First-principles data

According to HSE06, aluminum-site phosphorus (P_Al) in α-Al₂O₃ (R-3c) (charge -3, spin 1/2, about C1 symmetry, nucleus: O with 3 Al at 1.82 to 1.87 Å and 1 P at 1.87 Å, 1.87 Å from the atom with the most spin) (remark: this charge is never the stable one) has a net p-electron spin within the atom's projector augmented-wave sphere of 0.045 electrons. According to HSE06, silicon-site germanium adjacent to silicon-site germanium (Ge_Si–Ge_Si) in alpha-quartz SiO₂ (charge -1, spin 1/2, about C1 symmetry, nucleus: O with 1 Si at 1.59 Å and 1 Ge at 1.79 Å, 1.79 Å from the atom with the most spin) (remark: this charge is never the stable one) has a net p-electron spin within the atom's projector augmented-wave sphere of 0.017 electrons. At the HSE06 level, a vacant magnesium site adjacent to a vacant oxygen site (Va_Mg–Va_O) in rock-salt MgO (charge -1, spin 1/2, about C4v symmetry, nucleus: O with 6 Mg at 2.09 to 2.14 Å, 2.09 Å from the atom with the most spin, mean of 4 alike) shows a net p-electron spin within the atom's projector augmented-wave sphere of 0.016 electrons. According to HSE06, oxygen-site nitrogen (N_O) in beta-Ga₂O₃ (charge +2, spin 1/2, on the O site with 3 Ga at a mean 1.91 Å, about C1 symmetry, nucleus: O with 3 Ga at 1.82 to 1.94 Å, 2.84 Å from the atom with the most spin) has a net p-electron spin within the atom's projector augmented-wave sphere of 0.015 electrons.